DFT results

[ωB97M-V//r2SCAN+rVV10] W(CO)6 adsorbed on hydroxylated β-Ga2O3(010) with 5.8 terminal OH and 5.8 bridging OH per nm², non-dissociative adsorption, θ = 0.73 nm⁻² (remark: not checked against measurements): E_slab+ads − E_slab − E_ads,free = -0.80 eV
[TASK] nitrogen-vacancy–hydrogen complex near the interface of HfO2-capped GaN(0001), d = 1.5 Å into GaN, interface 1: Ga-polar GaN(0001)/HfO2 (remark: one site in one model; a metastable level in HSE06; includes a wider rearrangement of the stack; its depth differs with its charge; the same calculation in HSE06 missed its lab check): thermodynamic charge transition level ε(+1/0) referenced to the GaN valence band maximum = 1.88 eV, thermodynamic charge transition level ε(0/-1) referenced to the GaN valence band maximum = 3.07 eV, thermodynamic charge transition level ε(-1/-2) referenced to the GaN valence band maximum = 2.77 eV
[transition-state theory on r2SCAN+rVV10] a-SiOC (9 at.% C, H-free, Si42C10O64 supercell), reaction Si-O + H2S → Si-SH + H-O of one molecule with one Si-O bond, attack on Si bonded to 3 O and 1 C, cleaving one typical 1.67 Å bond to O that bridges 2 Si at 131° (remark: not checked against measurements; the glass is a bond-switching model; other bonds change too; the highest of 2 saddles; rough, as the saddle's unstable mode wasn't resolved; no tunnelling or back reaction): log₁₀ A (pre-exponential factor A in s⁻¹, with zero-point correction, 900 °C) = 9.8
[r2SCAN on r2SCAN+rVV10 geometries] a free-standing (-111) film of 6 cation layers cut from monoclinic (P21/c) ZrO2, bare, doped with 1 La for Zr and 1 F for O per 44 Å² cell, dopants in the outermost cation layer (remark: the same calculation in r2SCAN+rVV10 missed its lab check): ΔE_seg referenced to the film's central layers (negative if exothermic) = -2.371 eV per La
[ωB97M-V/SMD//B3LYP-D4] reaction of the HF2⁻ anion with Zr(OH)3–OZr(OH)3 (model compound for ZrO2) that cleaves the Zr–O linkage in water, 1 M etchant, 2 more waters treated explicitly, bond from the metal to the incoming group forms first (remark: this method missed its lab check; includes the metal's uptake of water; the metal may hold too few waters; forms with a further bridge, which can be much lower, were left out): Gibbs free energy of the reactant complex relative to the separated reactants at 25 °C = -30.4 kJ/mol, ΔG_TS1 relative to the sum of the isolated reactants (Zr–F bond making, T = 25 °C) = -19.9 kJ/mol, Gibbs free energy at 25 °C of intermediate Int1 (after the metal binds a new ligand other than water, before bond cleavage) referenced to the infinitely separated reactants = -84.9 kJ/mol, ΔG of TS2 vs. separated reactants (Zr–F formation, 25 °C) = -72.2 kJ/mol, ΔG of the second intermediate vs. separated reactants (bond intact, new ligand other than H2O on the metal, 25 °C) = -140.4 kJ/mol, G(TS3, H transfer) − G(isolated reactants) at 25 °C = -82.0 kJ/mol
[transition-state theory on ωB97M-V//r2SCAN+rVV10] H-terminated diamond(110), reaction H(g) + H* → H2(g) (abstraction by a radical) at a surface C atom, 1.07 nm² slab cell (remark: r2SCAN+rVV10 missed its lab check on barriers): log10 of the rate in s⁻¹ per unoccupied site for gas-phase reactant at 1 Torr crossing the barrier at 700 °C = 4.4, log10 of the rate in s⁻¹ per unoccupied site for gas-phase reactant at 1 Torr crossing the barrier at 900 °C = 4.6, log10 of the rate in s⁻¹ per unoccupied site for gas-phase reactant at 1 Torr crossing the barrier at 1100 °C = 4.7
[optB88-vdW//rev-vdW-DF2] AlH3* → AlH2* + H* step on a θ-CuAl2(101) slab with mixed Al/Cu termination (remark: this method puts whole depositions too far uphill): reaction energy at infinite separation of the adsorbed species = -0.04 eV
[LAK on r2SCAN geometries] amorphous multicomponent oxide with In, Ga and Zn cations in a mole ratio of 5:1:6, In atom (bonded to 6 O; 3.99 Å from the defect) at an O vacancy (charge 0; the missing O was bonded to 3 In and 1 Zn; nearest metals Zn at 1.6 Å, In at 2.1 Å, In at 2.3 Å, In at 2.8 Å and In at 2.9 Å) (remark: such values missed their lab check, which had only other elements; a learned potential made the glass): ¹¹⁵In NQCC (C_Q) = 172 MHz
[DFT-r2SCAN] In-Ga-O in the amorphous phase (In:Ga at. ratio 1:5), O atom (bonded to 3 Ga; 2.82 Å from the defect) at an O vacancy (charge +2; the missing O was bonded to 3 Ga; nearest metals Ga at 2.0 Å, Ga at 2.0 Å, Ga at 2.3 Å, Ga at 2.8 Å and Ga at 3.0 Å) (remark: such values missed their lab check; a learned potential made the glass): oxygen-17 quadrupolar coupling C_Q = 4.70 MHz, electric-field-gradient (EFG) asymmetry η = 0.65
[r2SCAN+rVV10] polar orthorhombic (Pca21) Hf0.25Zr0.75O2 with La on 12.5% of the cation sites and compensating vacancies on 3.12% of the O sites, stress-free, one quasi-random Zr21Hf7La4O62 cell (remark: the polar phase is strongly distorted): tr(ε^S)/3 (static, relative) = 28.4, low-frequency dielectric constant along [100], the long axis, at constant strain = 23.8, ε_22(0), electronic plus ionic, at fixed strain = 29.4, static dielectric constant along the polar c axis at fixed strain = 32.1
[r2SCAN molecular dynamics] aluminum (111) (clean starting surface, added hydrogen coverage 1.2 nm⁻²), recoil ejection of AlH from the surface, kick along the outward normal to the group AlH as a whole, which has 9 Al-Al and 2 H-Al bonds to the surface and whose Al lies 0.86 Å below the highest atom, 0.83 nm² cell at 0 K, one trajectory after a recoil of 4.734 eV, the departing fragment being the kicked atoms with any ligands that hung on them, less any that have broken away: fragment rise at 80.79 fs = 3.52 Å, fragment rise at 99.16 fs = 4.09 Å, fragment rise at 122.45 fs = 4.59 Å
[LAK on r2SCAN geometries] Ga-Zn-O in the amorphous phase (Ga:Zn at. ratio 1:2), O atom (bonded to 2 Ga and 1 Zn; 3.91 Å from the defect) at an O vacancy (charge +2; the missing O was bonded to 3 Zn; nearest metals Zn at 2.1 Å, Zn at 2.7 Å, Zn at 2.7 Å, Ga at 3.2 Å and Zn at 3.3 Å) (remark: such values missed their lab check; a learned potential made the glass; includes a lasting rearrangement of the glass): oxygen-17 quadrupolar coupling C_Q = 4.91 MHz
[r2SCAN on HSE06 geometries] AlN, O-Ti pair (O(N)–Ti(Al)), charge -1, spin 3/2, about C1 symmetry, nucleus: Ti with 3 N at 2.06 to 2.21 Å and 1 O at 2.16 Å, part of the defect and with the most spin (remark: transition-metal guests' couplings missed their lab check; the orbital term is left out, and may be large; in a test radical the isotropic part was over 25% off the all-electron value): ⁴⁷Ti anisotropic hyperfine coupling b (A∥ = a + 2b) = -1.97 MHz
[rev-vdW-DF2] clean Si(001)-2×1, band of the scissor of BH2 bonded to C and Si (one mode per cell) at the reacting site after the step BH3(g) → BH2* + H* (at the two atoms of one dimer (bare Si and bare C)), 2.4 nm² cell (remark: the product may have lower forms): harmonic wavenumber = 1178 cm^-1
[RPBE//r2SCAN+rVV10] six-coordinate site of α-AlF3(01-12), reaction Al(OiPr)2* + F* + iPrOH(g) → Al(OiPr)3* + HF(g) at a top Al atom (originally bonded to 6 F), lateral cell area of 1.92 nm² (remark: not checked against measurements; a state may be metastable): reaction energy of ligand uptake = 2.27 eV
[HISS] rutile O2Sn, In-on-Sn substitution, total magnetic moment 1 μB for q = 0 and 0 μB for q = -1 (remark: such values missed their lab check): lattice relaxation energy in charge state 0, starting from the relaxed structure of charge state -1 = 1.34 eV, HR factor, q = 0, starting at the q = -1 geometry = 43, ħω_eff, charge state q = 0, along the 0/-1 configuration coordinate = 27 meV, lattice relaxation energy in charge state -1, starting from the relaxed structure of charge state 0 = 1.43 eV, HR factor, q = -1, starting at the q = 0 geometry = 42, ħω_eff, charge state q = -1, along the 0/-1 configuration coordinate = 30 meV